Calculated properties

| compound | symmetry | system | theory | median optical transition energy [eV] |
|---|---|---|---|---|
| PICl₆ | P4̄2₁m | at 4 GPa | r²SCAN+D3(BJ) | 8.084 |